- Zn4Cu3 (I4/mmm), +3% uniaxial strain along [110]: PBEsol average volume per atom 12.7 A^3/atom
- Pd3Ni3Ag2AuSn6 (#146), biaxial ε∥ = +2%, (10-10) plane: r2SCAN average volume per atom 18.4 A^3/atom
- AlB3N3P (#44): rev-vdW-DF2 average volume per atom 15.0 A^3/atom
- Sc2NiGa (#123): SG4 average volume per atom 16.8 A^3/atom
- Ba3BiAs4 (#71), [001] axis strained uniaxially by +0.75%: HSE06 average volume per atom 33.8 A^3/atom
- Hg2TeS (P4/mmm): r2SCAN average volume per atom 25.0 A^3/atom
- ordered Cd0.5Zn0.5Te (#38): PBEsol average volume per atom 26.8 A^3/atom
- HfZn3Ga3 (R-3m), -1% biaxial strain in the (0001) plane: HSE06 average volume per atom 17.9 A^3/atom
- WCo4 (#87): PET-OMat-S (machine-learned potential) average volume per atom 11.6 A^3/atom
- Ga6P2BiSb3 (P3m1): SevenNet-0 (machine-learned potential) average volume per atom 27.3 A^3/atom
- TiNb3Co7Ag (R3m): PET-OMat-S (machine-learned potential) average volume per atom 13.3 A^3/atom
- PtCoGeSi (#6): PBEsol average volume per atom 13.7 A^3/atom